Simulation summary

Q: What does PBEsol ΔSCF on HSE06 geometries give for an O atom (bonded to 1 Ga at 1.86 Å, 2 Zn at 1.99 to 2.11 Å and 1 Hf at 2.31 Å; 2.9 Å from the defect's centre; 0.8 Å into the amorphous InGaZn4O7 from the interface) at an O vacancy with 2 N in place of 2 O beside it (charge +2; 0.8 Å into the amorphous InGaZn4O7 from the interface) in a stack of amorphous HfO2 on an amorphous InGaZn4O7 substrate (remark: atoms' shifts narrowly missed their lab check; one small model of the interface; includes a wider rearrangement of the stack; atoms move off their sites)?
A: The EB − ⟨EB⟩ for O 1s (average taken inside the amorphous InGaZn4O7 without the defect) is 0.15 eV, the initial-state (IS) core-level shift ΔEIS of O 1s, with the mean binding energy inside the defect-free amorphous InGaZn4O7 taken as zero is 0.01 eV and the final-state contribution to the O 1s core-level shift relative to the mean line inside defect-free amorphous InGaZn4O7 is 0.14 eV.

Task: estimate the transition-state theory on ωB97M-V//r2SCAN+rVV10 result for the ligand transfer F* + HBr → Br* + HF, which hands Br to a top Al atom (originally bonded to 4 F and 2 O) on AlOF in the amorphous phase (1.39 nm² slab cell) (remark: r2SCAN+rVV10 missed its lab check on barriers; a higher saddle may lie on the way; one site of one small amorphous model; the barrier may be largely the molecule's release from another site; the products lie above the transition state; the starting site has a lower form).
Answer: log10 of the gas-surface reaction rate per open site in s⁻¹ at 1 Torr and 150 °C, gas phase as the initial state -1.7, log10 of the gas-surface reaction rate per open site in s⁻¹ at 1 Torr and 250 °C, gas phase as the initial state -1.0, log10 of the gas-surface reaction rate per open site in s⁻¹ at 1 Torr and 350 °C, gas phase as the initial state -0.5, log10(k/s⁻¹) from the adsorbed state at 150 °C 2.9, log10(k/s⁻¹) from the adsorbed state at 250 °C 4.7 and log10(k/s⁻¹) from the adsorbed state at 350 °C 5.9

Task: estimate the r²SCAN result for Sn at the [1-10] Σ11 (113) symmetric tilt grain boundary in bcc Mo (most favorable segregation site, 1 solute per 0.99 nm²).
Answer: nearest Mo neighbour distance from the Sn solute 2.80 Å, Bader partial charge of the Sn impurity atom -0.06 e and Voronoi volume of the Sn solute 20.7 Å³

Q: What does HSE06-D3(BJ)//r2SCAN+rVV10 give for the reaction SiH4(g) → SiH3* + H* (dissociative adsorption; SiH3 goes to the Sb atom and H to the In atom) at two bonded surface atoms (bare In and bare Sb) on clean InSb(110) (1.80 nm² cell) (remark: r2SCAN+rVV10 missed its lab check on barriers)?
A: The forward reaction barrier from the adsorbed state is 1.31 eV, the energy of the transition state above the separated reactants is 0.90 eV, the reverse reaction barrier is 0.33 eV and the Ea,overall (largest energy increase from any state to a later one) is 1.31 eV.

Q: What does RPBE at r2SCAN's lattice give for F_i-Mg_Si in 4H-CSi (P63mc, no. 186) (4H polytype, charge 0, Cs symmetry, local vibrational mode: the highest of 6, mostly of atoms other than the defect's F and Mg) (remark: may lie within the host's longitudinal optical band)?
A: The vibrational frequency in the harmonic approximation is 962 cm-1.

Q: What does r²SCAN give for F_i-v_Ge in Ge (at the measured lattice, charge -3, atom: F with 1 Ge at 1.79 Å, part of the defect)?
A: The ground-state Bader charge of F is -0.76 e.

Q: What does r2SCAN+rVV10 give for a single Cr adatom on bare InP(110) (remark: the adatom is metastable, as it's lower once it enters or rearranges the surface; it lies within the top layers, so is no ordinary adatom)?
A: The shortest interatomic distance to P at the equilibrium adsorption site (lowest in energy) is 2.47 Å, the height above the topmost atom of the clean surface at the most stable adsorption site is -0.13 Å, the QTAIM (Bader) charge at the minimum-energy site is 0.78 e and the absolute value of the Hirshfeld-projected spin moment on the adatom, most stable site is 3.90 μ_B.

Task: estimate the ωB97M-V//r2SCAN+rVV10 result for the etch step *SH + *SH → *S + H2S(g) (H2S forming from SH and a neighbouring SH; once the site has reacted with 2 HBr) on bare zinc-blende ZnS(110) (1.22 nm² slab cell) (remark: not checked against measurements; a better way to the gas may need less).
Answer: energy to desorb the gaseous product 0.92 eV